* V_O + F near the Si4O5N2/Si(001) interface, in the amorphous Si4O5N2, 4.7 Å away from interface 1: HSE06 (remark: one site in one model; its depth differs with its charge; this method missed its lab check) transition level above valence band of Si (+1/0) 0.63 eV
* O vacancy near the interfaces of HfO2 over SiO2 on Si(001), d = 3.6 Å on the amorphous HfO2 side of interface 3 (second SiO2/HfO2 interface), coordinated by 3 Hf: HSE06 (remark: one site in one model; a metastable level; not converged with the cell's size; a lower structure may be missing; this method missed its lab check) transition level above valence band of Si (+2/+1) 0.61 eV, transition level below conduction band of Si (+2/+1) 0.51 eV, transition level above valence band of amorphous HfO2 (+2/+1) 3.84 eV, transition level below conduction band of amorphous HfO2 (+2/+1) 1.72 eV, transition level above valence band of amorphous SiO2 (+2/+1) 4.47 eV, transition level below conduction band of amorphous SiO2 (+2/+1) 3.00 eV
* C on Si's site near the interface of SiO2 on Si(001) (model 3), site in the amorphous SiO2 film, 1.4 Å off interface 2, CN = 4 (O): TASK (remark: one site in one model; one charge is only metastable; the same calculation in HSE06 missed its lab check) transition level above valence band of Si (0/-1) 2.21 eV
* B on Si's site near the interface of HfO2 on Si(001), 0.0 Å into the amorphous HfO2 from interface 1, the upper (001) face of Si against HfO2: HISS (remark: one site in one model; a metastable level in HSE06; the same calculation in HSE06 missed its lab check) transition level above valence band of Si (0/-1) 0.69 eV